Crystal & Symmetry & System & Functional & Remark & log₁₀ D*(O) (value or upper bound, 1200 K, 2% O vacancies, MD with a DFT-corrected MLIP) [cm²/s] & log σ$_{ion}$ (or upper bound) for O at T = 1200 K and 2% O-site vacancy concentration [log₁₀ of S/cm] \\
\hline
La$_{2}$ZnNiO$_{6}$ (lanthanum zinc nickel oxide) & R$\bar{3}$, #148 & element: O, temperature: 1200, vacancies: 2 & PET-MAD corrected by r²SCAN+U, by classical dynamics & an upper limit & -7.34 & -1.86 \\